DFT results

According to MACE-MPA-0 (machine-learned potential), a (0001) slab of Cu3Sn intermetallic (P6_3/mmc, hexagonal) (6.5 Å thick) has a surface energy of 0.82 J m⁻².

According to LDA, a (100) slab of thallium lead tin telluride Tl2PbSnTe4 (C2/m, monoclinic) (7.4 Å thick) (remark: doubtful: it includes the strain energy of another functional's geometry) has a surface energy of 0.44 J m⁻².